formula  symmetry  case  method  remark  result
ScZn12  I4/mmm, tetragonal  (101)-oriented surface, half a plane of Zn termination above Zn and 4 Zn  r2SCAN  -  WF 4.40 eV
ZrFe6P4  P-6m2  (10-10) surface, ending in Fe over 2 Fe  r2SCAN  -  WF 4.23 eV
CaAgSb  Pnma  La on Ca's site  HSE06  further charges may be stable  ε(+/0) − Ev 0.40 eV; Ec − ε(+/0) 0.02 eV
GdAlO3  Imma  (001) surface, ending in half a plane of O over O, from the bulk band edges  HSE06  -  ionisation energy 7.92 eV
beta-B2O3  -  Ge atom occupying a B lattice site  r2SCAN with HSE06 band edges  further charges may be stable  ε(+/-) − Ev 4.95 eV; Ec − ε(+/-) 5.69 eV
DySe2Tl  R-3m, rhombohedral  Se self-interstitial  r2SCAN+rVV10 with HSE06 band edges  further charges may be stable; 4f levels left out  ε(0/-) − Ev 0.60 eV; Ec − ε(0/-) 1.10 eV; ε(-/2-) − Ev 0.79 eV; Ec − ε(-/2-) 0.91 eV
Heusler Fe2SiTi  -  As atom occupying a Si lattice site  r2SCAN with HSE06 band edges  -  ε(+/0) − Ev 1.92 eV; Ec − ε(+/0) 0.01 eV
BaInNi  C2/m, monoclinic  (20-1)-oriented surface, Ba termination above In  r2SCAN  -  specific surface energy 0.77 J m-2
CFK3O3  R-3c, rhombohedral  K self-interstitial  HSE06  further charges may be stable  ε(+/0) − Ev 5.25 eV; Ec − ε(+/0) 0.62 eV
layered perovskite O4RuSr2  I4/mmm, tetragonal  dilute Co impurity  r2SCAN  it replaces Ru; with a chemical potential of -0.86 eV for the replaced atom  ΔH_sol (elemental solute reference) -1.46 eV
F7RhSr2  P21/c, monoclinic  (102)-oriented surface, 4 F termination above F  r2SCAN  -  energy of occupied surface states above the valence band maximum 0.52 eV; mean in-plane tensile surface stress 1.5 N/m
C34H18O20Sr5  P-1, triclinic  neutral missing H atom, H-rich chemical potentials, position 2i, (x, y, z) = (0.37, 0.64, 0.36)  r2SCAN+rVV10  -  defect formation energy (no ionic relaxation) 1.90 eV; ΔM_tot 1 μ_B
roterbärite (BiCuPdSe3)  -  Se self-interstitial  r2SCAN with HSE06 band edges  -  ε(+/0) − Ev 0.44 eV; Ec − ε(+/0) 0.56 eV
Al2O3  R-3c, rhombohedral  migration of the Au interstitial, corundum, charge state -1  HSE06  In r2SCAN a form with the displaced host atom further from the guest, or the host further rearranged, lies up to 0.1 eV below the lowest compact form  migration barrier in all three dimensions 1.14 eV
O3SrTi  I4/mcm, tetragonal  migration of the Sb interstitial, tetragonal, charge state +3  HSE06  At the highest saddle the closed shell isn't the lowest electronic state  migration barrier in all three dimensions 2.34 eV
La2MgNiO6  R-3, rhombohedral  missing O atom  r2SCAN with HSE06 band edges  further charges may be stable  N_unpaired (q = +2) 0.00; N_unpaired (q = +1) 1; N_unpaired (q = 0) 0.00